Computed values

| compound | space group | case | theory | result |
|---|---|---|---|---|
| Co4IrNi3 | C2/m | - | PBEsol | density of states within about 0.2 eV of the Fermi level 1.177 states/eV per atom; spin polarisation near the Fermi level -54.83 %; largest spin moment on one atom 1.742 μB |
| BaF6PbSr | Imm2 | uniaxial strain ∥ [100]: +1% | r2SCAN | calculated band gap 5.39 eV |
| BiPd6Sr | Cmmm | - | PBEsol | density 11.26 g/cm³; mean distance to the nearest neighbour 2.841 Å; lattice constant a 5.802 Å; lattice constant b 17.49 Å; lattice constant c 8.152 Å; mean distance from the Sr site to its 12 nearest neighbours 2.927 Å |
| 1T-niobium disulphide | P-3m1 | uniaxial strain ∥ [1-100]: -2.4% | r2SCAN+D3(BJ) | volume 18.9 Å³ per atom |